{"compound": "GaAlN2", "space_group": "R3m", "system": "C substituting for N (next to 1 Al and 3 Ga), 1 in 14", "method": "revPBE+D3(BJ)", "remark": "doubtful: the moment doesn't fit the electron count, so bands are partly filled on this k-mesh", "net spin moment of the cell [μB]": 0.847, "largest spin moment on one atom [μB]": 0.336}
{"compound": "CaZn3Cu2", "space_group": "P6/mmm", "method": "PET-MAD-S 1.6 (machine-learned potential)", "energy of formation [eV/atom]": -0.27}
{"compound": "orthorhombic SrZnO₂ (strontium zinc oxide)", "space_group": "Pnma", "system": "(001) facet, t_film = 16.9 Å", "method": "rigid-ion Morse (force field)", "surface energy [J/m2]": 1.15}
{"compound": "trigonal MgZn₂O₃ (magnesium zinc oxide)", "space_group": "P3m1", "system": "In incorporated on the Zn sublattice (site 4 of 4), 1/12 substitution", "method": "PET-OMat-S (machine-learned potential)", "substitution energy [eV]": 1.07}
{"compound": "rutile VO₂", "system": "(100) facet, t_film = 11.3 Å", "lab value": "VO2 (P21/c): work function 4.81 eV", "method": "PBE", "work function [eV]": 5.63}
{"compound": "Mg2SSe", "space_group": "R-3m", "system": "(11-20) surface, 9.4 Å film", "method": "PBE", "remark": "doubtful: it includes the strain energy of another functional's geometry", "surface energy [J/m2]": 0.80}
{"compound": "trigonal MoWSe₂Te₂", "space_group": "P3m1", "system": "Sb incorporated on the W sublattice, +2.25% biaxial strain in the (0001) plane, 1/4 doping", "method": "rev-vdW-DF2", "lattice constant a [Å]": 3.463, "lattice constant c [Å]": 13.58, "mean distance from the doped site to its 6 nearest neighbours [Å]": 2.873, "change in volume per atom [%]": 0.988}
{"compound": "trigonal ZrTi₂CN₂", "space_group": "P3m1", "system": "(112̄0) facet, t_film = 7.7 Å", "method": "r2SCAN", "density of states within about 0.2 eV of the Fermi level [states/eV per atom]": 0.370}
{"compound": "tetragonal CuFeSe₂ (copper iron selenide)", "space_group": "P4̄2m", "system": "neutral Cu-on-Fe antisite defect, 32-atom host supercell", "method": "PBEsol", "density of states within about 0.4 eV of the Fermi level [states/eV per atom]": 0.467, "spin polarisation near the Fermi level [%]": 14.20, "net spin moment of the cell [μB]": 3.262, "largest spin moment on one atom [μB]": 2.784}
{"compound": "tetragonal Cs₂IBr", "space_group": "P4/mmm", "method": "PBE+D4", "bulk modulus [GPa]": 10}
{"compound": "orthorhombic TiSnS₄ (titanium tin sulfide)", "space_group": "Imma", "system": "(110) facet, t_film = 12.5 Å", "method": "HSE06", "computed band gap [eV]": 1.26}
{"compound": "monoclinic W₂SSe₃", "space_group": "P2/m", "system": "nanosheet, 1-layer slab", "method": "LDA", "remark": "doubtful", "electron affinity [eV]": 3.68}